Computed values

- BaSn2F11 (Cmmm): r2SCAN saturation magnetic polarisation Js 0.044 T
- cubic C1 Fe16 Si7 U6 (#225): r2SCAN saturation magnetic polarisation Js 0.61 T, spin polarization P at the Fermi energy -36 %
- monoclinic Li1 Te2 V1 (#12): r2SCAN saturation magnetic polarisation Js 0.25 T, spin polarization P at the Fermi energy 82 %
- cubic Cl3 Fe1 Mn7 O10 (#225): r2SCAN+U saturation magnetic polarisation Js 0.78 T
- VNi5Pt6 (Cmmm): r2SCAN saturation magnetic polarisation Js 0.33 T, spin polarization P at the Fermi energy -56 %
- monoclinic F5 K1 N1 (#12): r2SCAN+rVV10 saturation magnetic polarisation Js 0.11 T
- CuMoTeO6 (P21212): r2SCAN+rVV10 saturation magnetic polarisation Js 0.10 T
- trigonal F6 K1 Tl1 W1 (#163): r2SCAN+U saturation magnetic polarisation Js 0.13 T
- rhombohedral Na1 O8 S2 V1 (#148): r2SCAN+U saturation magnetic polarisation Js 0.16 T
- triclinic Cu1 Mn5 O24 P6 (#1): r2SCAN+U saturation magnetic polarisation Js 0.39 T
- tetragonal Cl6 Cs2 Na1 Np1 (#87): r2SCAN+rVV10 saturation magnetic polarisation Js 0.15 T
- monoclinic Ga1 Pd1 Y4 (#15): r2SCAN saturation magnetic polarisation Js 0.039 T, spin polarization P at the Fermi energy 30 %
- cubic Cl12 Cs4 K1 Pu3 (#229): r2SCAN+U saturation magnetic polarisation Js 0.27 T, spin polarization P at the Fermi energy 100 %
- triclinic Cu1 F12 Pt2 (#2): r2SCAN+U+rVV10 saturation magnetic polarisation Js 0.19 T, spin polarization P at the Fermi energy -100 %
- monoclinic Li2 Mn1 Se4 U1 (#10): r2SCAN saturation magnetic polarisation Js 0.46 T
- monoclinic Br3 I1 Mo1 (#12): r2SCAN+U+rVV10 saturation magnetic polarisation Js 0.15 T, spin polarization P at the Fermi energy 100 %